Calculated properties

formula & space group & system & method & remark & surface energy γ [J/m^2] & experiment \\
\hline
Ca$_{2}$Au$_{2}$Cu & Immm, No. 71 & (1 0 0) facet, 6.3 Å thin film & DFT-PBEsol & - & 1.00 & - \\
Au$_{2}$SnBi$_{2}$ & P2$_{1}$/m, No. 11 & (0 1 0) facet, 6.5 Å thin film & DFT-r2SCAN & - & 0.39 & - \\
MnNi$_{5}$ & Cmmm, No. 65 & (0 1 0) facet, 10.5 Å thin film & SevenNet-l3i5 (machine-learned potential) & - & 2.05 & - \\
Sc2NiIn & P4/mmm & (110) surface, 6.7 Å film & DFT-HSE06 & doubtful: it includes the strain energy of another functional's geometry & 1.24 & - \\
Mo4Rh5Zn & P4/mmm & (110) surface, 7.7 Å film & DFT-PBEsol & - & 2.98 & - \\
Fe4CoGa2 & R-3m & (0001) surface, 5.8 Å film & PET-OMat-S (machine-learned potential) & - & 2.18 & - \\
ScZrRu2 & Fm-3m & (110) surface, 9.0 Å film & WC & doubtful: it includes the strain energy of another functional's geometry & 2.36 & - \\
Mg$_{3}$SeTe$_{2}$ & Cc, No. 9 & (0 1 0) facet, 13.3 Å thin film & WC & doubtful: it includes the strain energy of another functional's geometry & 0.47 & - \\
SrTiO$_{3}$ & R$\bar{3}$, No. 148 & (11$\bar{2}$0) facet, 8.0 Å thin film & DFT-PBEsol & - & 0.65 & - \\
Rh$_{5}$Sn & C2/m, No. 12 & (0 1 0) facet, 7.8 Å thin film & vdW-DF-cx & doubtful: it includes the strain energy of another functional's geometry & 2.45 & - \\
MnP-type NiSi & - & (0 0 1) facet, 8.3 Å thin film & DFT (LDA) & doubtful: it includes the strain energy of another functional's geometry & 2.27 & - \\
SrMgSn & Pnma & (100) surface, 12.1 Å film & r2SCAN+rVV10 & doubtful: it includes the strain energy of another functional's geometry & 1.12 & - \\
WAs & I4$_{1}$md, No. 109 & (1 1 0) facet, 5.9 Å thin film & MACE-MPA-0 (machine-learned potential) & - & 1.14 & - \\
TaNb2 & I4/mmm & (001) surface, 4.9 Å film & MACE-MPA-0 (machine-learned potential) & - & 2.24 & - \\
NiCu3 & I4/mmm & (100) surface, 8.9 Å film & HISS & doubtful: it includes the strain energy of another functional's geometry & 1.66 & - \\
Co2Ag2Cu & C2/m & (001) surface, 16.6 Å film & HSE12s & doubtful: it includes the strain energy of another functional's geometry & 0.98 & - \\
baddeleyite-type TiO$_{2}$ & - & (0 1 0) facet, 9.7 Å thin film & WC & doubtful: it includes the strain energy of another functional's geometry & 2.19 & TiO2 (rutile, P42/mnm): mean surface energy = 2.2 J/m² (surface enthalpy) \\
Zn$_{3}$S$_{2}$Se & Cmc2$_{1}$, No. 36 & (1 1 0) facet, 7.6 Å thin film & DFT-r2SCAN & - & 0.45 & - \\
VSn$_{2}$ & I4/mcm, No. 140 & (1 0 1) facet, 10.3 Å thin film & SevenNet-0 (machine-learned potential) & - & 0.76 & - \\
B1 PuSb & - & (0 0 1) facet, 12.3 Å thin film & PBEsol+SOC & - & 0.77 & - \\
Hg$_{3}$ZnSe$_{2}$Te$_{2}$ & R3m, No. 160 & (11$\bar{2}$0) facet, 6.6 Å thin film & HISS & doubtful: it includes the strain energy of another functional's geometry & 0.17 & - \\
Pd$_{8}$Cu & I4/mmm, No. 139 & (1 1 0) facet, 5.8 Å thin film & DFT (LDA) & doubtful: it includes the strain energy of another functional's geometry & 2.20 & - \\
Ca$_{2}$GeS$_{4}$ & Fddd, No. 70 & (0 0 1) facet, 11.3 Å thin film & DFT-r2SCAN & - & 0.44 & - \\
Mg$_{3}$SSe$_{2}$ & Immm, No. 71 & (1 0 0) facet, 7.6 Å thin film & DFT (LDA) & doubtful: it includes the strain energy of another functional's geometry & 0.90 & - \\
Ca$_{2}$BiF & P2$_{1}$/c, No. 14 & (1 1 0) facet, 10.6 Å thin film & DFT-PBEsol & - & 0.64 & - \\
NaAuC$_{2}$ & P4/mmm, No. 123 & (1 1 0) facet, 7.9 Å thin film & PBEsol+D3 & doubtful: it includes the strain energy of another functional's geometry & 0.43 & - \\
MnFe3Ni & I4mm & (110) surface, 7.9 Å film & DFT-PBEsol & - & 2.69 & - \\
Pd$_{4}$Ag$_{5}$ & I4/mmm, No. 139 & (0 0 1) facet, 6.0 Å thin film & HSE12s & doubtful: it includes the strain energy of another functional's geometry & 1.09 & - \\
Cs2RuO2Cl4 & I4/mmm & (100) surface, 14.5 Å film & SevenNet-0 (machine-learned potential) & - & 0.06 & - \\
NbMn$_{4}$P$_{2}$ & P4$_{2}$/mnm, No. 136 & (0 0 1) facet, 5.4 Å thin film & DFT-HSE06 & doubtful: it includes the strain energy of another functional's geometry & 2.88 & - \\
MgYAl4 & P-3m1 & (10-10) surface, 9.5 Å film & PET-OMat-S (machine-learned potential) & - & 0.97 & - \\
Zr$_{2}$W$_{2}$C$_{3}$ & R$\bar{3}$m, No. 166 & (11$\bar{2}$0) facet, 6.3 Å thin film & PET-OMat-S (machine-learned potential) & - & 2.77 & - \\